First-principles data

When SiSeS (phase not stated) is measured, the density is 2.67 g/cm³ (orthorhombic, shock-synthesised, X-ray density).
Q: What does r2SCAN give for SiSeS (I212121)?
A: The density is 3.15 g/cm³, the energy above competing phases is 26 meV/atom and the cohesive energy is 4.00 eV/atom.

Q: What does r2SCAN+U give for Tl2Ni2O7 (#227)?
A: The density is 9.04 g/cm³.

Task: estimate the r2SCAN result for Ge4SiO4TeSe5 (#81).
Answer: density 3.44 g/cm³, energy above competing phases 60 meV/atom and cohesive energy 4.17 eV/atom

Task: estimate the r2SCAN+D4 result for Li3Se4 (#187).
Answer: density 3.86 g/cm³, energy above competing phases 99 meV/atom and states at Fermi level 0.36 per eV per atom

Task: estimate the r2SCAN result for TlAl3Te5 (#4).
Answer: density 4.92 g/cm³, energy above competing phases 38 meV/atom and cohesive energy 3.22 eV/atom

Q: What does r2SCAN+U give for AlIr5V6O24 (#35)?
A: The density is 7.65 g/cm³ and the energy above competing phases is 37 meV/atom.

Task: estimate the r2SCAN result for Ti2W7Sn (#123).
Answer: density 15.27 g/cm³, energy above competing phases 66 meV/atom, cohesive energy 6.91 eV/atom and states at Fermi level 0.61 per eV per atom

Task: estimate the r2SCAN result for Ca2P (R-3m).
Answer: density 1.81 g/cm³, energy above competing phases 107 meV/atom, cohesive energy 3.55 eV/atom and states at Fermi level 0.31 per eV per atom

Q: What does r2SCAN+rVV10 give for Ca2CdBi2 (#36)?
A: The density is 6.60 g/cm³, the energy above competing phases is -8 meV/atom and the cohesive energy is 2.97 eV/atom.

Q: What does r2SCAN give for RaHg (#63)?
A: The density is 8.57 g/cm³, the energy above competing phases is 23 meV/atom, the cohesive energy is 1.45 eV/atom and the states at Fermi level is 0.72 per eV per atom.

Task: estimate the r2SCAN result for LiScPb (#216).
Answer: density 5.60 g/cm³, energy above competing phases 154 meV/atom and cohesive energy 3.20 eV/atom

Q: What does r2SCAN give for YSiBrF4 (#11)?
A: The density is 3.09 g/cm³, the energy above competing phases is 135 meV/atom and the cohesive energy is 5.16 eV/atom.

Q: What does r2SCAN give for strontium zinc oxide (SrZnO2) (#63)?
A: The density is 5.58 g/cm³, the energy above competing phases is -8 meV/atom and the cohesive energy is 4.56 eV/atom.

Task: estimate the r2SCAN+rVV10 result for Zn3InNS3 (#160).
Answer: density 4.79 g/cm³, energy above competing phases 37 meV/atom and cohesive energy 3.45 eV/atom

Measurements on CdS (P63mc) find a cohesive energy of 131.6 kcal/mol. Measurements on CdS (greenockite, hexagonal, P63mc) find a density of 4.82 g/cm³.
Task: estimate the r2SCAN result for rock-salt cadmium sulphide.
Answer: density 5.92 g/cm³ and cohesive energy 2.74 eV/atom

Task: estimate the r2SCAN result for CaDyTaWN4 (Pmma).
Answer: density 11.14 g/cm³ and states at Fermi level 0.008 per eV per atom

Q: What does r2SCAN give for CdInAsTe (#160)?
A: The density is 5.63 g/cm³, the energy above competing phases is 43 meV/atom and the states at Fermi level is 0.00 per eV per atom.

Task: estimate the r2SCAN+U result for CoSnTa2O8 (#15).
Answer: density 8.06 g/cm³ and energy above competing phases 1 meV/atom

Q: What does r2SCAN+rVV10 give for CaGeTe2 (R-3m)?
A: The density is 5.19 g/cm³, the energy above competing phases is 101 meV/atom and the cohesive energy is 3.72 eV/atom.

Q: What does r2SCAN give for CsTi2SbO6 (#147)?
A: The density is 4.17 g/cm³, the energy above competing phases is 47 meV/atom and the cohesive energy is 5.58 eV/atom.

Experimentally, Rb2PbO3 (Pnma) has a density of 5.69 g/cm³ (directly measured, not X-ray density).
Q: What does r2SCAN give for Rb2PbO3 (C2/m)?
A: The density is 6.53 g/cm³, the energy above competing phases is 51 meV/atom and the cohesive energy is 3.42 eV/atom.

Q: What does r2SCAN give for Ti3Ta4 (#191)?
A: The density is 11.62 g/cm³, the energy above competing phases is 159 meV/atom, the cohesive energy is 6.40 eV/atom and the states at Fermi level is 1.08 per eV per atom.

As measured, BAs (F-43m) has a density of 5.22 g/cm³ (zincblende, 300 K).
Task: estimate the r2SCAN+rVV10 result for cubic boron arsenide.
Answer: density 5.23 g/cm³, energy above competing phases 7 meV/atom and cohesive energy 4.80 eV/atom

Q: What does rev-vdW-DF2 give for LiHfS2 (P63/mmc)?
A: The density is 6.09 g/cm³, the energy above competing phases is 9 meV/atom and the states at Fermi level is 0.61 per eV per atom.